Simulation summary

KZr2SbTe2 (P-3m1, trigonal); r²SCAN+rVV10; average volume per atom 29.0 Å^3/atom